amorphous Al2O3 with 7.2 OH per nm², reaction OH* + ethanedithiol → C2H5S2* + H2O (ethanedithiol = 1,2-ethanedithiol), 1.11 nm² cell / r²SCAN+rVV10 (remark: one patch of a glass that a learned potential made; the slab has a lower form) / net Bader charge of the reacting Al atom at the TS 2.58 e / net Bader charge of the reacting O atom at the TS -1.34 e / net Bader charge of the reacting S atom at the TS -0.62 e / net Bader charge of the reacting H atom at the TS 0.58 e